Calculated properties

the Bethe-Salpeter equation (on r2SCAN's bands, from HSE06's gap) gives cubic WSr$_3$O$_4$F$_4$ [P$\bar{4}$3m, cubic] (gap: HSE06) a first bright exciton energy (based on the HSE06 gap) of 4.11 eV.